| Compound | Symmetry | System | Functional | Result | measured |
|---|---|---|---|---|---|
| Sc₂SO₆ | No. 19 | - | Boltzmann equation in r2SCAN | Wigner coherence term as a fraction of the total lattice thermal conductivity at 300 K (r2SCAN, Boltzmann transport) 10.79 %; κL,max/κL,min at 300 K (r2SCAN, BTE) 1.11; r2SCAN phonon thermal conductivity κph in the direction of poorest heat conduction at 300 K 4.95 W/m-K; average relative linewidth ⟨Γ/ω⟩ at 300 K from the r2SCAN phonon Boltzmann equation 1.64 %; Tr(κL)/3 at 300 K from DFT (r2SCAN) and the Boltzmann transport equation 5.28 W/m-K | - |
| copper germanide (Cu₃Ge) | No. 221 | - | DFT-r2SCAN | elastic shear modulus 51 GPa; elastic modulus (E) 136 GPa | - |
| Ga₃Sc₁₀Te₃ | No. 189 | - | r2SCAN+rVV10 | formation energy -0.84 eV atom⁻¹ | - |
| Na2TeO3 | P21/c | (011) surface | DFT-r2SCAN | surface energy σ 0.24 J/m2 | - |
| Ag₂BaSiSe₄ | No. 121 | - | DFT-HSE06 | calculated smallest direct band-gap energy Eg,dir 1.84 eV | - |
| Ti₂CaO₅ | No. 63 | - | TASK | calculated direct–fundamental bandgap difference (TASK) 0.05 eV | - |
| Cs2AgSbCl6 double perovskite | Fm-3m | (110) surface | r2SCAN+rVV10 | surface energy σ 0.30 J/m2 | - |
| GaZnAgSe₃ | No. 8 | - | DFT-r2SCAN | electronic part of the relative permittivity at the r²SCAN level 7.51 | - |
| MgTh (100) surface | No. 221 | - | DFT-r2SCAN | surface energy σ 1.17 J/m2 | - |
| Ta₄SrO₁₁ | No. 182 | - | DFT-HSE06 | calculated smallest direct band-gap energy Eg,dir 5.24 eV; calculated band gap including spin-orbit coupling 4.91 eV | - |
| B1 calcium oxide | - | - | DFT-r2SCAN | ρ 3.38 g/cc; E_hull (compound itself excluded from the hull) -965 meV/atom; cohesive energy 5.68 eV atom⁻¹ | density = 3.3 g/cm³ (298 K), cohesive energy = 5.505 eV per atom |
| MoGa₂O₆ | No. 136 | - | r2SCAN, harmonic | lowest zone-center optical phonon frequency from r2SCAN (imaginary modes shown as negative) 25 cm⁻¹; highest q = 0 phonon frequency from the analytic part of the r2SCAN dynamical matrix 842 cm⁻¹; lowest r2SCAN vibrational frequency among modes that double the unit cell (negative for an imaginary mode) 6 cm⁻¹; largest imaginary phonon frequency (r2SCAN, given as negative, 0 if none) 0 cm⁻¹; highest lattice vibrational frequency from the r2SCAN meta-GGA 842 cm⁻¹; first moment of the normalized r2SCAN phonon density of states 381 cm⁻¹ | - |
| AlTiFe₂ | No. 225 | - | DFT-r2SCAN | ρ 6.39 g/cc; E_hull (compound itself excluded from the hull) 44 meV/atom; N(EF) 0.78 per eV per atom | - |
| MoWZr (101) surface | No. 74 | - | DFT-r2SCAN | vacuum work function 3.03 eV | - |
| ordered Mg₀.₅Hg₀.₅Te | No. 160 | - | r2SCAN+rVV10 | max. principal κL (300 K, BTE, r2SCAN) 1.75 W/m-K | - |
| Nb2PdAl3 | P63/mmc | - | DFT-PBEsol | electron-phonon resistivity at 300 K 16.4 uOhm cm | - |